Calculated properties

## AsAl<sub>2</sub>BN<sub>4</sub> in Pm
PBE results
shortest N–neighbor distance in the first coordination shell: 1.522 Å
longest center-to-vertex distance in the N coordination polyhedron: 2.066 Å

## ordered Ta<sub>0.5</sub>Nb<sub>0.5</sub>N in C2/m
PBEsol results
shortest N–neighbor distance in the first coordination shell: 2.179 Å
longest center-to-vertex distance in the N coordination polyhedron: 2.210 Å

## InSc<sub>5</sub>N<sub>6</sub> in P2/m
PBE results
shortest N–neighbor distance in the first coordination shell: 2.217 Å
longest center-to-vertex distance in the N coordination polyhedron: 2.348 Å

## InSc<sub>2</sub>N<sub>3</sub> in C2/m
PBEsol results
shortest N–neighbor distance in the first coordination shell: 2.194 Å
longest center-to-vertex distance in the N coordination polyhedron: 2.340 Å

## SnGe2Si3N8 in Pm
PBEsol results
shortest N–neighbor distance in the first coordination shell: 1.693 Å
longest center-to-vertex distance in the N coordination polyhedron: 2.014 Å

## Nb<sub>3</sub>Hf<sub>5</sub>N<sub>8</sub> in P2/m
PBE results
shortest N–neighbor distance in the first coordination shell: 2.184 Å
longest center-to-vertex distance in the N coordination polyhedron: 2.360 Å

## ordered Ge<sub>1.5</sub>Si<sub>1.5</sub>N<sub>4</sub> in Pm
PBEsol results
shortest N–neighbor distance in the first coordination shell: 1.737 Å
longest center-to-vertex distance in the N coordination polyhedron: 1.853 Å

## Al<sub>2</sub>Ga<sub>3</sub>InN<sub>6</sub> in Cm
PBE results
shortest N–neighbor distance in the first coordination shell: 1.869 Å
longest center-to-vertex distance in the N coordination polyhedron: 2.176 Å

## Nb<sub>2</sub>Zr<sub>2</sub>HfN<sub>5</sub> in R3m, -0.8% (0001) biaxial strain
r2SCAN results
remark: doubtful: the k-mesh, or the interpolation on it, may be too coarse
shortest N–neighbor distance in the first coordination shell: 2.214 Å
longest center-to-vertex distance in the N coordination polyhedron: 2.301 Å

## AlGaYN<sub>3</sub> in P2<sub>1</sub>
PBE results
shortest N–neighbor distance in the first coordination shell: 1.889 Å
longest center-to-vertex distance in the N coordination polyhedron: 2.026 Å

## ordered Hf<sub>1.5</sub>Zr<sub>0.5</sub>CN in Pm
PBEsol results
shortest N–neighbor distance in the first coordination shell: 2.268 Å
longest center-to-vertex distance in the N coordination polyhedron: 2.312 Å

## ordered Sn<sub>0.5</sub>Ge<sub>0.5</sub>Si<sub>2</sub>N<sub>4</sub> in Pm
PBEsol results
shortest N–neighbor distance in the first coordination shell: 1.695 Å
longest center-to-vertex distance in the N coordination polyhedron: 2.000 Å

## ordered Ga<sub>0.75</sub>Al<sub>0.25</sub>N in Cm
PBE results
shortest N–neighbor distance in the first coordination shell: 1.904 Å
longest center-to-vertex distance in the N coordination polyhedron: 1.989 Å

## Ga<sub>5</sub>InN<sub>6</sub> in Cm
PBEsol results
shortest N–neighbor distance in the first coordination shell: 1.919 Å
longest center-to-vertex distance in the N coordination polyhedron: 2.120 Å

## Hf2Ti3CN4 in C2/m
LDA results
shortest N–neighbor distance in the first coordination shell: 2.110 Å
longest center-to-vertex distance in the N coordination polyhedron: 2.212 Å

## ordered In<sub>0.375</sub>Ga<sub>0.375</sub>Al<sub>0.25</sub>N in Cm
PBE results
shortest N–neighbor distance in the first coordination shell: 1.873 Å
longest center-to-vertex distance in the N coordination polyhedron: 2.199 Å

## ZrNbMoN3 in P21/m
PBEsol results
shortest N–neighbor distance in the first coordination shell: 2.155 Å
longest center-to-vertex distance in the N coordination polyhedron: 2.248 Å

## Al<sub>2</sub>Sc<sub>5</sub>N<sub>7</sub> in C2/m
PBEsol results
shortest N–neighbor distance in the first coordination shell: 2.109 Å
longest center-to-vertex distance in the N coordination polyhedron: 2.246 Å

## Si<sub>2</sub>GeN<sub>4</sub> in P2<sub>1</sub>/m
PBE results
shortest N–neighbor distance in the first coordination shell: 1.740 Å
longest center-to-vertex distance in the N coordination polyhedron: 1.866 Å

## ordered In<sub>0.75</sub>Ga<sub>0.25</sub>N in Pm
PBE results
shortest N–neighbor distance in the first coordination shell: 1.972 Å
longest center-to-vertex distance in the N coordination polyhedron: 2.227 Å

## Ca2VN3 in C2/c
PBEsol results
shortest N–neighbor distance in the first coordination shell: 1.740 Å
longest center-to-vertex distance in the N coordination polyhedron: 1.859 Å

## Y2Sc3N5 in C2/m
r2SCAN results
shortest N–neighbor distance in the first coordination shell: 2.201 Å
longest center-to-vertex distance in the N coordination polyhedron: 2.446 Å

## ZrHfCN in P2/m
PBEsol results
shortest N–neighbor distance in the first coordination shell: 2.298 Å
longest center-to-vertex distance in the N coordination polyhedron: 2.304 Å

## B<sub>2</sub>NP in Cm
PBE+D3(BJ) results
shortest N–neighbor distance in the first coordination shell: 1.510 Å
longest center-to-vertex distance in the N coordination polyhedron: 1.540 Å